DFT results

- CuAu-ordered CuAlS2: HSE06 theoretical least direct gap 2.80 eV [measured: CuAlS2 (I-42d): band gap = 3.45 eV]
- monoclinic Rb2Hg2PdCl8 in No. 12: HSEsol theoretical least direct gap 3.45 eV, theoretical band gap with spin-orbit coupling 3.38 eV, density 4.42 g/cm³, energy above competing phases -10 meV/atom
- hexagonal KVF3 in No. 194: r2SCAN+U theoretical least direct gap 2.84 eV
- trigonal SrGe3Br5 in No. 164: HSE06 theoretical least direct gap 0.39 eV